Simulation summary

Calculations on indium gallium aluminum oxide (InGaAl2O6) (Cm, No. 8) with GGA-PBE yield a theoretical lowest direct band-gap energy E_dir of 2.152 eV.
With GGA-PBE, we obtain for magnesium zinc oxide (MgZn3O4) (Cm, No. 8) a formation energy of -1.71 eV atom⁻¹.
With r²SCAN, we obtain for Sn3SiO8 (C2, No. 5) (same cell size and shape as SiGe3O8) an electron effective mass m* of 0.39 m_0.
With GGA-PBE, we obtain for lanthanum ruthenium nickel silicide (La2RuNi3Si4) (P4mm, No. 99) an a of 4.111 Å and a cell parameter along the c axis of 9.831 Å.
Calculations on silver manganese oxide (Ag6MnO4) (P6_3mc, No. 186) (same cell size and shape as Na6MnO4) with r²SCAN yield a magnetic moment per atom of 0.21 μB per atom.
With GGA-PBEsol, we obtain for BaSrTi2O6 (P4/mmm) (+0.75% biaxial strain in the (100) plane) an electron effective mass m* of 0.56 m_0.
Calculations on hafnium orthosilicate (Cmmm, No. 65) (at 3 gigapascals) with LDA yield an electron effective mass m* of 0.55 m_0.
Calculations on cesium potassium vanadium fluoride (Cs2KVF6) (R-3m, No. 166) with PBE+U yield a formation energy of -3.20 eV atom⁻¹.
Calculations on Pb6HgZnSe8 (P2/m) (-2.4% biaxial strain in the (001) plane) with GFN1-xTB (tight binding) (remark: doubtful: it relaxed to a cell whose proportions differ from the given one's by over 8%) yield a mean atomic volume of 24.6 Å³ per atom.
Calculations on terbium vanadium boride (Tb2VB4) (Ibam, No. 72) with GGA-PBE yield a formation energy of 0.07 eV atom⁻¹.
Calculations on intermetallic Sr2Hg4CdIn (R-3m, No. 166) with GGA-PBEsol yield a near-Fermi-level density of states (DOS, window half-width ≈ 0.2 eV) of 0.421 states/eV per atom.
Calculations on Gd2OSe2 (Pnma) with HSE yield a magnetic moment per atom of 2.80 μB per atom.